Computed values

compound  case  method  remark  result
the reaction SiH3N(CH3)2* → SiH2N(CH3)2* + H* on Ni/Si-terminated NiSi(111) precovered with 1.7 CH2CHCH2 per nm²  1.16 nm² cell  RPBE//rev-vdW-DF2  -  energy of the transition state relative to the gas-phase reactant 0.41 eV
the reaction BH3* → BH2* + H* on Rh(111) precovered with 23.8 B per nm²  1.01 nm² cell  RPBE//rev-vdW-DF2  the layer has a lower arrangement that the search missed; the surface itself rearranges; counts from the reactant's rearranged layer; the top may be too high, as its layer is in a higher form than the reactant's  energy of the transition state relative to the gas-phase reactant -1.25 eV; energy of the transition state less that on the clean surface, both relative to the gas 0.75 eV
reaction Ru(C6H6)(chd)* → Ru(cyclo[CCHCHCHCHCH])(chd)* + H* on Ru(0001) precovered with 7.5 H per nm²  1.59 nm² cell, chd: 1,3-cyclohexadiene  optB88-vdW//rev-vdW-DF2  the same calculation in rev-vdW-DF2 missed its lab check on clean surfaces' barriers; any barrier to entering the layer is left out  energy of the transition state relative to the gas-phase reactant -0.70 eV
the reaction Ir(acac)3* → Ir(acac)2* + acac* on Si-terminated IrSi(011) (axes b < a < c)  acac: acetylacetonate  RPBE//rev-vdW-DF2  DFT didn't follow the whole path  energy of the transition state relative to the gas-phase reactant 2.14 eV
Si<sub>2</sub>H<sub>6</sub>* → SiH<sub>3</sub>SiH<sub>2</sub>* + H* on the Si-terminated TaSi<sub>2</sub>(10-12) surface  -  r2SCAN+rVV10//rev-vdW-DF2  the same calculation in rev-vdW-DF2 missed its lab check; it probably has a faster way to split; the saddle is mainly another motion than the bond's breaking; further bonds break past the saddle  energy of the transition state relative to the gas-phase reactant -1.38 eV
MoBr<sub>4</sub>* dissociation to MoBr<sub>3</sub>* + Br* on I/Mo(110) with 5.3 I atoms/nm²  surface cell area 1.12 nm²  r2SCAN+rVV10//rev-vdW-DF2  the same calculation in rev-vdW-DF2 missed its lab check on clean surfaces' barriers; the barrier may be too high, as the path starts above the reactants' lowest state; the layer rearranges into a higher form than its reference, and a lower one may exist; the barrier may be too low, as DFT didn't follow the whole path  energy of the transition state relative to the gas-phase reactant -1.75 eV
(CH₃)₂NNH₂(a) → CH₃N(CH₂)NH₂(a) + H(a) on the Ir(111) surface with a preadsorbed fluorine density of 11.6 atoms/nm²  lateral cell area: 1.03 nm²  optB88-vdW//rev-vdW-DF2  the same calculation in rev-vdW-DF2 missed its lab check on clean surfaces' barriers; any barrier to entering the layer is left out  energy of the transition state relative to the gas-phase reactant -3.54 eV
Al(N(CH<sub>3</sub>)<sub>2</sub>)2(acac)* → Al(N(CH<sub>3</sub>)<sub>2</sub>)2* + acac* on the Al/Co-terminated CoAl(110) surface  acac: acetylacetonate  RPBE//rev-vdW-DF2  -  energy of the transition state relative to the gas-phase reactant 1.00 eV